Computed values

monoclinic Cd3TeO6, +1.5% (010) biaxial strain | PET-MAD-S 1.6 (machine-learned potential) | elastic strain energy: 3.503 meV/atom | average in-plane stress (tensile positive): 2.927 GPa
Au5 Cl4 H1 (space group I4/mmm) | rVV10 (remark: without LO-TO splitting) | highest phonon wavenumber at q = 0 (without LO–TO splitting): 211 cm^-1
Al1 Ni3 (space group Fm-3m), same cell size and shape as Ni3Sn | DFT (PBE) (remark: doubtful) | density of states within about 0.2 eV of the Fermi energy: 0.927 states/eV per atom
Na1 Rb5 Se3 (space group P-62m) | HSE06@PBE | computed energy band gap: 1.92 eV
Mo1 O6 Re1 (space group P4/mnc) | MACE-MPA-0 (machine-learned potential) | bulk modulus B: 196 GPa
ZnZrO2Se (space group P4/mmm) | MACE-MPA-0 (machine-learned potential) | lowest Γ-point phonon frequency excluding acoustic modes (imaginary reported as negative): -235.0 cm^-1
Cs2SnBrI5 (space group I4mm) | r2SCAN+D3(BJ)-ATM | V/N: 43.3 Å³/atom
Ag1 Al1 Cu1 (space group R3m) | PET-OMAD-S (machine-learned potential) | c44: 46.00 GPa | νH: 0.331 | longitudinal acoustic velocity (polycrystalline average): 4.775 km/s | polycrystalline transverse sound velocity: 2.402 km/s | elastic Debye temperature θD: 328.9 K
N7 Ti4 V2 Zr1 (space group R3m), -1% (0001) biaxial strain | DFT (PBE) | density of states within about 0.4 eV of the Fermi energy: 0.518 states/eV per atom | average in-plane stress (tensile positive): -5.298 GPa
ordered Zr0.5Ti0.5O2 (space group Cmmm) | DFT (PBEsol) | V/N: 11.5 Å³/atom
O2 Si1 (space group Imma), +1.6% biaxial strain in (100), no Poisson relaxation | DFT (r2SCAN) | lowest Γ-point phonon frequency excluding acoustic modes (imaginary reported as negative): 72.37 cm^-1
ordered Ta0.5Nb0.5N (space group Amm2), -0.5% [100] uniaxial strain | DFT (PBE) | computed energy band gap: 0.00 eV